{"formula": "WS2", "case": "primary knock-on sulfur atom, 2H polytype, bonded to 3 W, 150-atom cell at 0 K, at r2SCAN+rVV10's lattice, kicked about 3° off [000-1], 128° from pointing at a bonded neighbour, on a line that passes 0.2 Å from the W atom 4.7 Å ahead, one trajectory after a recoil of 9.09 eV", "xc": "r2SCAN molecular dynamics", "distance of the struck atom from its site (at 42.52 fs) [Å]": 1.92, "distance of the struck atom from its site (at 58.44 fs) [Å]": 2.05, "distance of the struck atom from its site (at 90.29 fs) [Å]": 1.99, "distance of the struck atom from its site (at 132.76 fs) [Å]": 1.87, "distance of the struck atom from its site (at 196.1 fs) [Å]": 2.21, "distance of the struck atom from its site (at 296.95 fs) [Å]": 2.15}